{"formula": "Hf3Ni2Cu3", "sg": "P-62m", "xc": "r²SCAN", "absorption cross section per unit volume of a small sphere in water from 400 to 700 nm [μm²/μm³]": 15, "absorption cross section per unit volume of a small sphere in water from 700 to 1350 nm [μm²/μm³]": 4.7}